1. c-elemental silicon, substitutional Ag dopant (Ag_Si), charge 0, spin 1/2, about Cs symmetry, nucleus: Si with 3 Si at 2.32 to 2.35 Å and 1 Ag at 2.48 Å, 3.97 Å from the atom with the most spin: PBEsol on HSE06 geometries (remark: not the lowest state that a search found; not HSE06's ground state; may be spin-contaminated; sensitive to the k-mesh; rough, as it's sensitive to the k-mesh; the isotropic part lacks core polarization) isotropic ²⁹Si hyperfine coupling a 86.2 MHz, axial ²⁹Si hyperfine coupling b (A∥ = a + 2b) 24.0 MHz